DFT results

gaseous XeF4⁺, doublet, cation of: xenon tetrafluoride / ωB97X-D3(BJ) / center-to-ligand Xe-F separation: 1.869 Å / narrowest F–Xe–F angle: 89 deg / θ_max(F–Xe–F): 162 deg